Tl₃Cu₃Ta₂S₈ [C2]
functional: r²SCAN
mass density: 5.88 g cm⁻³
formation energy with respect to competing phases: -8 meV atom⁻¹
cohesion energy: 4.36 eV/atom

Sr₂Pd₆Ge(100) slab [C2/m]
functional: r²SCAN
specific surface energy: 1.04 J/m2